NaSrHfNbO6 (space group F-43m) | r2SCAN | heat of formation -3.17 eV/atom
Fe5PdN4 (space group P-4m2) | r2SCAN | atomic volume 11.5 Å^3/atom
Ti5RuSb3 (space group P63/mcm) | r2SCAN | atomic volume 18.0 Å^3/atom
Tl2AgCuTe2 (space group P4/nmm) | r2SCAN+rVV10 | heat of formation -0.18 eV/atom
Tl2CdGeTe4 (space group I-42m) | HSE06 | calculated energy band gap 0.93 eV
cubic Laves phase EuPt2 | r2SCAN | G 62 GPa | modulus of elasticity in tension 164 GPa
Bi2S11 (space group Pmn21) | r2SCAN | net spin moment 0.00 μB per atom
Mg2MnH7 (space group Imm2) | r2SCAN | net spin moment 0.00 μB per atom